Simulation summary

According to HSE06 (partly with r²SCAN force constants) + T-matrix and Boltzmann transport, interstitial Cu in BN in F-43m (charge -1, no free-carrier scattering) (remark: the same calculation in r2SCAN missed its lab check on dopants that give free carriers; the defect's scattering is probably a little low; rough, as it's largely extrapolated to long waves; from a small supercell, whose images affect the defect strongly) has a lattice thermal conductivity at 300 K (1e21 defects/cm³) of 78.3 W/(m K). At the PBEsol level, polar orthorhombic (Pca21) Hf0.5Zr0.5O2 with Sm on 6.25% of the cation sites and compensating vacancies on 1.56% of the O sites (stress-free, one quasi-random Hf15Zr15Sm2O63 cell, uniform polarization reversal with oxygen crossing the cation planes, through Pbcm) (remark: the same calculation in r2SCAN+rVV10 missed its lab check; real films switch at far lower fields) shows an intrinsic coercive field from the path's steepest slope (forward) of 17.3 MV/cm and an intrinsic coercive field from the path's steepest slope (backward) of 16.5 MV/cm.